I-transfer step from adsorbed Al(CH₃)I₂ to the Mo(111) surface, Al(CH₃)I₂* → Al(CH₃)I* + I* by RPBE//rev-vdW-DF2 => activation energy from the adsorbed reactant 0.05 eV, transition-state energy referenced to the vapor-phase reactant -2.74 eV
the reaction HCOOH* → COOH* + H* on Ru(0001) precovered with 11.8 O per nm², 1.02 nm² cell by RPBE//rev-vdW-DF2 (remark: the reactant is unbound in this method, so this means little) => activation energy from the adsorbed reactant 1.38 eV
the reaction CH3C(O)CHCHCHCH* → CH2C(O)CHCHCHCH* + H* on Rh(111) by RPBE//rev-vdW-DF2 => activation energy from the adsorbed reactant 0.61 eV
reaction AlH2(Me-amd)* → AlH(Me-amd)* + H* on Ir(111), Me-amd: N,N'-dimethylacetamidinate by r2SCAN+rVV10//rev-vdW-DF2 (remark: the same calculation in rev-vdW-DF2 missed its lab check; a bond is so stretched that an adsorbate may be little more than its pieces) => activation energy from the adsorbed reactant 0.13 eV